Calculated properties

Compound  Space group  Theory  Result
A15 AuZr₃  Pm3̄n  B3LYP  formation energy per atom -0.35 eV/atom
C15 ZrCo2  Fd-3m  revPBE+D3  net magnetic moment μ 0.00 Bohr magnetons per atom